Task: estimate the HSE06 on r²SCAN geometries result for an added K atom in a-Zr2Al2O7 (εF = Eg/2, referenced to the VBM) (remark: not checked against measurements; a learned potential made the glass).
Answer: preferred charge state 1 e